| crystal | symmetry | case | method | remark | result |
|---|---|---|---|---|---|
| Pt2GeSi | - | (010) slab, about 12 Å thick, orientation given in the ordered crystal's axes, with tin in place of the outermost germanium | PBE | - | workfunction 4.40 eV |
| CsRbCl2 | P4/mmm | Se-for-Cl substitution (SeCl), substituted fraction x = 1/16 | PW91 | doubtful: it includes the strain energy of another functional's geometry | energy of substitution 3.44 eV |